Calculated properties

the gas-phase reaction Mo(CO)5 + B(OH)(OSiH3)2 → MoH(OB(OSiH3)2)(CO)5, second reactant: a molecular model of boron's hydroxyl; surface modeled: silica by r2SCAN-D4//ωB97X-D3(BJ) (remark: not checked against measurements; the path may end in a higher isomer of the product) -> molar reaction enthalpy Δ_rH at T = 298 K -3.4 kJ mol⁻¹
gas-phase reaction WCl2F4 + HCl → WCl3F3 + HF by CCSD(T)//ωB97X-D3(BJ) (remark: the same calculation in ωB97M-V missed its lab check on transition metals' reaction enthalpies) -> molar reaction enthalpy Δ_rH at T = 298 K 32.0 kJ mol⁻¹
the gas-phase ligand exchange RhHF5 + SiH4 → RhH2F4 + SiH3F by ωB97M-V//ωB97X-D3(BJ) (remark: not checked against measurements; a species has a lower, rearranged form; a species is a high-lying quartet, not what would really form) -> molar reaction enthalpy Δ_rH at T = 298 K -204.5 kJ mol⁻¹, reaction Gibbs free energy (T = 100 °C, p = 1 bar) -212.8 kJ mol⁻¹, reaction Gibbs free energy (T = 200 °C, p = 1 bar) -215.5 kJ mol⁻¹, reaction Gibbs free energy (T = 300 °C, p = 1 bar) -218.5 kJ mol⁻¹, reaction Gibbs free energy (T = 400 °C, p = 1 bar) -221.6 kJ mol⁻¹
gas-phase ligand exchange between W(CH3)2F4 and Al(CH3)3 to form W(CH3)3F3 and Al(CH3)2F by r2SCAN-D4//ωB97X-D3(BJ) (remark: not checked against measurements) -> molar reaction enthalpy Δ_rH at T = 298 K -36.6 kJ mol⁻¹
gas-phase ligand exchange between ZrF4 and SiH(CH3)3 to form ZrHF3 and SiF(CH3)3 by PW6B95-D3(BJ)//ωB97X-D3(BJ) (remark: not checked against measurements) -> molar reaction enthalpy Δ_rH at T = 298 K 66.1 kJ mol⁻¹
formation of Zn(C2H4)(C2H5) and OH from Zn(C2H5)2 and a free O atom via gas-phase abstraction by PW6B95-D3(BJ)//ωB97X-D3(BJ) -> molar reaction enthalpy Δ_rH at T = 298 K -44.3 kJ mol⁻¹
gas-phase silyl group transfer between SiH3N(CH3)2 and Si2Cl6 producing CH3N(CH3)SiH2SiCl3 and SiHCl3 by PW6B95-D3(BJ)//ωB97X-D3(BJ) (remark: not checked against measurements) -> molar reaction enthalpy Δ_rH at T = 298 K -12.3 kJ mol⁻¹
the gas-phase protolysis InCl3 + HN(CH3)2 → In(N(CH3)2)Cl2 + HCl by PW6B95-D3(BJ)//ωB97X-D3(BJ) -> molar reaction enthalpy Δ_rH at T = 298 K 89.9 kJ mol⁻¹
gas-phase ligand exchange Ir(Me-amd)(CO)2 + Zn(C2H5)2 → Ir(C2H5)(CO)2 + Zn(Me-amd)(C2H5), Me-amd: N,N'-dimethylacetamidinate by ωB97M-V//ωB97X-D3(BJ) (remark: not checked against measurements) -> molar reaction enthalpy Δ_rH at T = 298 K 50.8 kJ mol⁻¹, reaction Gibbs free energy (T = 100 °C, p = 1 bar) 52.8 kJ mol⁻¹, reaction Gibbs free energy (T = 200 °C, p = 1 bar) 52.6 kJ mol⁻¹, reaction Gibbs free energy (T = 300 °C, p = 1 bar) 52.2 kJ mol⁻¹, reaction Gibbs free energy (T = 400 °C, p = 1 bar) 51.6 kJ mol⁻¹
gas-phase abstraction Sc(Me-amd)3 + OH → Sc(CH3NC(CH2)NCH3)(Me-amd)2 + H2O, Me-amd: N,N'-dimethylacetamidinate by PBE0-D3(BJ)//ωB97X-D3(BJ) (remark: the same calculation in ωB97M-V missed its lab check on transition metals' reaction enthalpies) -> molar reaction enthalpy Δ_rH at T = 298 K -88.8 kJ mol⁻¹
gas-phase protolysis Ru(CH2CHCH2)2(cod) + HCl → Ru(CH2CHCH2)(cod)Cl + CH3CHCH2, cod: 1,5-cyclooctadiene by PW6B95-D3(BJ)//ωB97X-D3(BJ) (remark: the same calculation in ωB97M-V missed its lab check on transition metals' reaction enthalpies) -> molar reaction enthalpy Δ_rH at T = 298 K -15.8 kJ mol⁻¹
insertion reaction SiBr4 + GeH2 → GeH2BrSiBr3 in the gas phase by ωB97M-V//ωB97X-D3(BJ) -> molar reaction enthalpy Δ_rH at T = 298 K -165.8 kJ mol⁻¹, reaction Gibbs free energy (T = 100 °C, p = 1 bar) -112.5 kJ mol⁻¹, reaction Gibbs free energy (T = 200 °C, p = 1 bar) -97.3 kJ mol⁻¹, reaction Gibbs free energy (T = 300 °C, p = 1 bar) -82.1 kJ mol⁻¹, reaction Gibbs free energy (T = 400 °C, p = 1 bar) -66.9 kJ mol⁻¹
gas-phase ligand exchange NbCp(CO)4 + Al(CH3)3 → Nb(CH3)(CO)4 + Al(CH3)2Cp by ωB97M-V//ωB97X-D3(BJ) (remark: not checked against measurements) -> molar reaction enthalpy Δ_rH at T = 298 K 247.1 kJ mol⁻¹, reaction Gibbs free energy (T = 100 °C, p = 1 bar) 238.6 kJ mol⁻¹, reaction Gibbs free energy (T = 200 °C, p = 1 bar) 235.8 kJ mol⁻¹, reaction Gibbs free energy (T = 300 °C, p = 1 bar) 232.8 kJ mol⁻¹, reaction Gibbs free energy (T = 400 °C, p = 1 bar) 229.8 kJ mol⁻¹
TiI4 + CH3C(O)OH → Ti(CH3C(O)O)I3 + HI (protonolysis, gas phase) by PBE0-D3(BJ)//ωB97X-D3(BJ) (remark: the same calculation in ωB97M-V missed its lab check on transition metals' reaction enthalpies) -> molar reaction enthalpy Δ_rH at T = 298 K 8.0 kJ mol⁻¹
the gas-phase oxygen transfer Pt(CH3)2(CO) + N2O → PtO(CH3)2(CO) + N2 by PBE0-D3(BJ)//ωB97X-D3(BJ) (remark: the same calculation in ωB97M-V missed its lab check on transition metals' reaction enthalpies) -> molar reaction enthalpy Δ_rH at T = 298 K -28.3 kJ mol⁻¹
gas-phase abstraction SiH(N(CH3)2)3 + Br → Si(N(CH3)2)3 + HBr by ωB97M-V//ωB97X-D3(BJ) -> molar reaction enthalpy Δ_rH at T = 298 K 42.8 kJ mol⁻¹, reaction Gibbs free energy (T = 100 °C, p = 1 bar) 26.6 kJ mol⁻¹, reaction Gibbs free energy (T = 200 °C, p = 1 bar) 22.5 kJ mol⁻¹, reaction Gibbs free energy (T = 300 °C, p = 1 bar) 18.4 kJ mol⁻¹, reaction Gibbs free energy (T = 400 °C, p = 1 bar) 14.5 kJ mol⁻¹
formation of Al(CH2)(CH3)Cl and HF from Al(CH3)2Cl and a free F atom via gas-phase abstraction by ωB97M-V//ωB97X-D3(BJ) -> molar reaction enthalpy Δ_rH at T = 298 K -146.7 kJ mol⁻¹, reaction Gibbs free energy (T = 100 °C, p = 1 bar) -152.5 kJ mol⁻¹, reaction Gibbs free energy (T = 200 °C, p = 1 bar) -154.6 kJ mol⁻¹, reaction Gibbs free energy (T = 300 °C, p = 1 bar) -156.9 kJ mol⁻¹, reaction Gibbs free energy (T = 400 °C, p = 1 bar) -159.2 kJ mol⁻¹
the gas-phase protolysis SnCl2 + PH3 → Sn(PH2)Cl + HCl by ωB97M-V//ωB97X-D3(BJ) -> molar reaction enthalpy Δ_rH at T = 298 K 93.4 kJ mol⁻¹, reaction Gibbs free energy (T = 100 °C, p = 1 bar) 91.0 kJ mol⁻¹, reaction Gibbs free energy (T = 200 °C, p = 1 bar) 90.1 kJ mol⁻¹, reaction Gibbs free energy (T = 300 °C, p = 1 bar) 89.0 kJ mol⁻¹, reaction Gibbs free energy (T = 400 °C, p = 1 bar) 87.8 kJ mol⁻¹
gas-phase protolysis Pt(MeCp)(CH3)F2 + HF → Pt(MeCp)F3 + CH4 by PBE0-D3(BJ)//ωB97X-D3(BJ) (remark: the same calculation in ωB97M-V missed its lab check on transition metals' reaction enthalpies) -> molar reaction enthalpy Δ_rH at T = 298 K 55.5 kJ mol⁻¹
gas-phase ligand exchange between HfI4 and SiH2Cl2 to form HfHI3 and SiHCl2I by PBE0-D3(BJ)//ωB97X-D3(BJ) (remark: not checked against measurements) -> molar reaction enthalpy Δ_rH at T = 298 K 114.6 kJ mol⁻¹
gas-phase abstraction Co(Me-amd)2 + OH → Co(CH3NC(CH3)NCH2)(Me-amd) + H2O, Me-amd: N,N'-dimethylacetamidinate by ωB97M-V//ωB97X-D3(BJ) (remark: this method missed its lab check on transition metals' reaction enthalpies; spin-contaminated) -> molar reaction enthalpy Δ_rH at T = 298 K -136.4 kJ mol⁻¹, reaction Gibbs free energy (T = 100 °C, p = 1 bar) -138.2 kJ mol⁻¹, reaction Gibbs free energy (T = 200 °C, p = 1 bar) -138.6 kJ mol⁻¹, reaction Gibbs free energy (T = 300 °C, p = 1 bar) -139.0 kJ mol⁻¹, reaction Gibbs free energy (T = 400 °C, p = 1 bar) -139.3 kJ mol⁻¹
gas-phase protolysis TiHCpCl2 + H2 → TiH2CpCl + HCl by PW6B95-D3(BJ)//ωB97X-D3(BJ) (remark: the same calculation in ωB97M-V missed its lab check on transition metals' reaction enthalpies) -> molar reaction enthalpy Δ_rH at T = 298 K 184.4 kJ mol⁻¹
the gas-phase oxidative addition IrH(CO)3 + CH3OH → IrH2(CH3O)(CO)3 by PBE0-D3(BJ)//ωB97X-D3(BJ) (remark: the same calculation in ωB97M-V missed its lab check on transition metals' reaction enthalpies) -> molar reaction enthalpy Δ_rH at T = 298 K 10.4 kJ mol⁻¹
gas-phase protolysis MoH2(EtCp)2 + N2H4 → MoH(NH2NH)(EtCp)2 + H2 by r2SCAN-D4//ωB97X-D3(BJ) (remark: the same calculation in ωB97M-V missed its lab check on transition metals' reaction enthalpies) -> molar reaction enthalpy Δ_rH at T = 298 K 27.8 kJ mol⁻¹
gas-phase silylation Ni(tmeda)Cl2 + SiH4 → Ni(tmeda)(SiH3)Cl + HCl, tmeda: tetramethylethylenediamine by ωB97M-V//ωB97X-D3(BJ) (remark: not checked against measurements) -> molar reaction enthalpy Δ_rH at T = 298 K 138.2 kJ mol⁻¹, reaction Gibbs free energy (T = 100 °C, p = 1 bar) 143.8 kJ mol⁻¹, reaction Gibbs free energy (T = 200 °C, p = 1 bar) 145.1 kJ mol⁻¹, reaction Gibbs free energy (T = 300 °C, p = 1 bar) 146.2 kJ mol⁻¹, reaction Gibbs free energy (T = 400 °C, p = 1 bar) 147.2 kJ mol⁻¹
the gas-phase protolysis Al(C2H5)2I + HI → Al(C2H5)I2 + C2H6 by CCSD(T)//ωB97X-D3(BJ) -> molar reaction enthalpy Δ_rH at T = 298 K -155.1 kJ mol⁻¹
gas-phase ligand exchange between NbI5 and BCl3 to form NbClI4 and BCl2I by ωB97M-V//ωB97X-D3(BJ) (remark: not checked against measurements) -> molar reaction enthalpy Δ_rH at T = 298 K 16.3 kJ mol⁻¹, reaction Gibbs free energy (T = 100 °C, p = 1 bar) 9.0 kJ mol⁻¹, reaction Gibbs free energy (T = 200 °C, p = 1 bar) 6.7 kJ mol⁻¹, reaction Gibbs free energy (T = 300 °C, p = 1 bar) 4.2 kJ mol⁻¹, reaction Gibbs free energy (T = 400 °C, p = 1 bar) 1.6 kJ mol⁻¹
the gas-phase ligand exchange Ti(CH3)Cl3 + SiH3N(CH3)2 → Ti(N(CH3)2)(CH3)Cl2 + SiH3Cl by r2SCAN-D4//ωB97X-D3(BJ) (remark: not checked against measurements) -> molar reaction enthalpy Δ_rH at T = 298 K 7.2 kJ mol⁻¹
gas-phase reaction Rh(CH2CHCH2)3 + PH3 → Rh(CH2CHCH2)2(PH2) + CH3CHCH2 by PBE0-D3(BJ)//ωB97X-D3(BJ) (remark: the same calculation in ωB97M-V missed its lab check on transition metals' reaction enthalpies) -> molar reaction enthalpy Δ_rH at T = 298 K -21.1 kJ mol⁻¹
the gas-phase ligand exchange AlHF2 + SiH4 → AlH2F + SiH3F by r2SCAN-D4//ωB97X-D3(BJ) (remark: not checked against measurements) -> molar reaction enthalpy Δ_rH at T = 298 K 64.7 kJ mol⁻¹
formation of W(CH2)(CH3)5 and HCl from W(CH3)6 and a free Cl atom via gas-phase abstraction by PW6B95-D3(BJ)//ωB97X-D3(BJ) (remark: the same calculation in ωB97M-V missed its lab check on transition metals' reaction enthalpies; a species has a lower, rearranged form) -> molar reaction enthalpy Δ_rH at T = 298 K -28.2 kJ mol⁻¹
gas-phase reaction of CoH(PF3)3 with SiH4 giving the oxidative-addition product CoH2(SiH3)(PF3)3 by PW6B95-D3(BJ)//ωB97X-D3(BJ) (remark: the same calculation in ωB97M-V missed its lab check on transition metals' reaction enthalpies) -> molar reaction enthalpy Δ_rH at T = 298 K -103.7 kJ mol⁻¹